Calculations on Zr3TaPt2Ge4 (space group Cm, No. 8) with PBEsol yield a volume of 17.3 Å^3/atom.
With r²SCAN, we obtain for AuGaSe2 (space group Pna21) a reciprocal of the direction-averaged inverse hole effective mass of 0.714 m0.